DFT results

Within MGGAC, the (100) surface of Ca2PdH4 (I4/mmm) (5.3 Å film) is found to have a WF of 3.49 eV.
Oxygen on the nitrogen site (next to 2 Ge and 2 Si) in Ge2N8Si3Sn (Imm2) (1 in 16) was studied in MACE-MPA-0 (machine-learned potential), where its energy of substitution equals -2.11 eV.
Selenium on the sulfur site in a sheet of HNbS2 (1 in 18) was studied in HSE06, where its energy of substitution equals 0.14 eV.
Within PBEsol, sulfur on the tellurium site (5-fold site) in a sheet of InSbTe2 (1 in 16) is found to have a WF of 4.02 eV.
A (001)-oriented surface of As2NbRh (Pnma) (12.7 Å film) was studied in r²SCAN+SOC, where its surface energy γ equals 1.87 J m-2.
Within PBEsol, the (11-20) surface of CsPtF6 (R-3m) (12.0 Å film) is found to have a surface energy γ of 0.07 J m-2.
The (010) surface of Ag4SiSe4 (Cm) (17.6 Å film) was studied in r²SCAN+D3(BJ) (remark: doubtful: it includes the strain energy of another functional's geometry), where its surface energy γ equals 0.41 J m-2.
Within r²SCAN, a (010)-oriented surface of OTi6 (Cmmm) (8.1 Å film) is found to have a WF of 3.46 eV.
Within PBEsol, Ag4NbO12Ta3 (Im-3m) is found to have a formation enthalpy of -1.95 eV atom⁻¹.
A (100)-oriented surface of Cd3Hg2S4Se (I-4m2) (6.3 Å film) was studied in r²SCAN+D3(BJ), where its valence band maximum below the vacuum level equals 5.62 eV.
AgMg6Rh (I4/mmm) was studied in TM, where its density of states within about 0.2 eV of the Fermi energy equals 0.346 states/eV per atom.
A (110)-oriented surface of CGeTi3 (Cmcm) (9.1 Å film) was studied in r²SCAN, where its average nearest-neighbour interatomic distance equals 2.170 angstrom, its extent of the slab's atomic coordinates along the surface normal equals 8.048 angstrom and its shortest interatomic distance equals 1.948 angstrom.